Calculated properties

InP (F4̄3m, No. 216), ordered alloy with Si substituting for 1 of 8 In atoms, neutral In7SiP8 cell of symmetry F-43m, in shear on (111) along [11-2], other stresses relaxed / r2SCAN / relative change in shear-plane spacing at 21% shear strain: 0.1 % / relative change in shear-plane spacing at 24.5% shear strain: -0.2 % / relative change in shear-plane spacing at 28% shear strain: -0.6 % / relative change in shear-plane spacing at 31.5% shear strain: -1.1 % / relative change in shear-plane spacing at 35% shear strain: -1.7 % / relative change in shear-plane spacing at 37.1% shear strain: -2.0 %
clean InN(0001) 2x2, In adatom model, reaction PH3(g) → PH2* + H* (dissociative adsorption; PH2 goes to the In rest atom and H to the In adatom) at an adatom and the nearest rest atom (bare In and bare In), 1.30 nm² cell / r²SCAN+rVV10 (remark: not checked against measurements; its electronic state is in doubt) / energy of the product relative to the separated reactants: -1.34 eV
H-covered Ge(110), reaction CH3(g) + H* → CH4(g) (abstraction by a radical) at a surface Ge atom, 1.36 nm² cell / r²SCAN+rVV10 (remark: this method missed its lab check on barriers; no saddle was found) / Ea (relative to the path's starting point): 0.00 eV / overall energy barrier including desorption (largest rise from any state to a later one): 0.08 eV
clean (0001) surface of ruthenium, C atom (bonded to H and 2 C, and to Ru of the surface; C-C 1.44 to 1.46 Å, C-surface Ru 2.24 Å) of intact adsorbed Ru(acac)3, coverage 0.63 per nm² / PBEsol ΔSCF on r²SCAN+rVV10 geometries (remark: its lab check passed, but had no case like this; partly dissociated, with a bond stretched by over 18%) / C 1s binding energy (referenced to the Fermi level, calibrated to one measured line): 284.37 eV